Simulation summary

[DFT (r2SCAN)] Ho2Th2SiSe3 (space group P4/mmm): G = 46 GPa, Young modulus = 118 GPa
[r2SCAN+rVV10] Ba₃N (space group P6₃/mcm): cell volume per atom = 45 Å3/atom
[DFT (r2SCAN)] Li3Mn2NiP3 (space group P4/nmm): maximum on-site magnetic moment = 3.64 Bohr magnetons, spontaneous magnetization = 0.00 T, magnitude of the spin polarization at the Fermi level = 0.0 %, energetic preference for ferromagnetism over the lowest-lying alternative ordering = -540 meV per magnetic atom
[DFT (r2SCAN)] Cs₃YSb₂ (space group Ibam): cell volume per atom = 51 Å3/atom
[hybrid DFT (HSE06)] cadmium sulfate (space group I4₁/a): calculated electronic band gap = 4.9 eV
[r2SCAN+U] NiCo₂TiO₅ (space group P1): ρ_calc = 5.43 g/cm3, E_compound − E_competing phases = 106 meV/atom
[r2SCAN with spin-orbit coupling, self-consistent] CaMgMnBi₂ (space group P3̄m1): magnetic anisotropy energy density K calculated self-consistently with r²SCAN = -1.42 MJ/m³, self-consistent r2SCAN magnetic anisotropy energy per magnetic atom = -1.298 meV
[DFT (PBE)] Ni₇Si₄P₈ (space group C2/m): cell volume per atom = 14 Å3/atom
[r2SCAN+rVV10] sodium lanthanum sulfide (space group R3̄m): cell volume per atom = 25 Å3/atom
[DFT (r2SCAN)] LiIn5Se8 (space group P-42m): ρ_calc = 4.99 g/cm3, E_compound − E_competing phases = 3 meV/atom, atomisation energy per atom = 3.20 eV/atom
[DFT (r2SCAN)] TaVSi (space group I4/mmm): ρ_calc = 9.89 g/cm3, atomisation energy per atom = 6.38 eV/atom, density of states at the Fermi level = 0.56 per eV per atom
[DFT (r2SCAN)] ordered RbIn₀.₅Al₀.₅H₂ (space group Pmma): enthalpy of formation = -0.2 eV/atom
[DFT (r2SCAN)] KYSn (space group Pnma): ρ_calc = 3.85 g/cm3, E_compound − E_competing phases = 110 meV/atom, atomisation energy per atom = 3.22 eV/atom
[r2SCAN+U] Mn₃VO₆ (space group R3): calculated direct gap Eg^dir = 1.01 eV
[optB88-vdW] NaCuS (space group P4/nmm): net magnetic moment μ = 0.0 μB per atom
[the RPA on formation and cohesion (on PBEsol's orbitals)] La₂RhSn₄ (space group Amm2) (remark: from white Sn): formation energy in the random phase approximation = -0.79 eV/atom